{"compound": "ordered CoGe0.25Si0.75", "space_group": "No. 6", "method": "PBEsol", "average Co-site bond length (10 nearest neighbors) [angstrom]": 2.496}
{"compound": "PdCo3Ge2Si2", "space_group": "No. 6", "method": "PBE", "average Co-site bond length (10 nearest neighbors) [angstrom]": 2.563}
{"compound": "PtPdCo2Si4 (platinum palladium cobalt silicide)", "space_group": "No. 6", "method": "PBE", "average Co-site bond length (10 nearest neighbors) [angstrom]": 2.531}
{"compound": "Pt3CoGeSi3", "space_group": "No. 6", "method": "r2SCAN", "average Co-site bond length (10 nearest neighbors) [angstrom]": 2.569}
{"compound": "PtCoNi2Si4 (platinum cobalt nickel silicide)", "space_group": "No. 6", "method": "PBE", "average Co-site bond length (10 nearest neighbors) [angstrom]": 2.512}
{"compound": "PtCo3GeSi3", "space_group": "No. 6", "method": "PBE", "average Co-site bond length (10 nearest neighbors) [angstrom]": 2.550}
{"compound": "Co2Ni2GeSi3", "space_group": "Pm", "method": "PBEsol", "average Co-site bond length (10 nearest neighbors) [angstrom]": 2.478}